Within HSE06@PBE, an atomically thin sheet of monoclinic Ga3SeS2 (C2/m) (layer count 2) is found to have a calculated band gap of 2.59 eV.